At the TASK level, interstitial H in the near-interface region of a pseudomorphic Al0.25Ga0.75N/GaN(0001) heterostructure (5.2 Å into the Al0.25Ga0.75N from interface 2, the N face, (000-1), of GaN against Al0.25Ga0.75N, bonded to 1 Ga + 1 N at charge +1, bonded to 3 Ga at charge -1) (remark: one site in one model; one charge is only metastable; the same calculation in HSE06 missed its lab check) shows a (+1/0) charge transition level above the VBM of GaN of 3.29 eV.
According to r2SCAN, vacant O site near the boundary between Al2O3 and GaN(0001) (3.1 Å into amorphous Al2O3 from interface 1 (Ga face, (0001), of GaN), site bonded to 3 Al) (remark: one site in one model; a metastable level in HSE06; not converged with the cell's size; a lower structure may be missing; the same calculation in HSE06 missed its lab check) has a (+2/+1) charge transition level above the VBM of GaN of 2.30 eV.
According to TASK, V_N near the Si3N4/GaN interface on the polar faces of GaN (1.5 Å inside the a-Si3N4 layer, measured from interface 1 with the Ga-face (0001) of GaN, site bonded to 1 Ga atoms and 2 Si atoms) (remark: one site in one model; the defect moves or rebonds away from this site; the same calculation in HSE06 missed its lab check) has a (+1/-1) charge transition level above the VBM of GaN of 1.70 eV.
At the HISS level, an O vacancy near the interface of SiO2 on GaN(1-100) (2.2 Å into the amorphous SiO2 from interface 2, at a site bonded to 2 Si) (remark: one site in one model; the same calculation in HSE06 missed its lab check) shows a (+2/0) charge transition level above the VBM of GaN of 1.32 eV.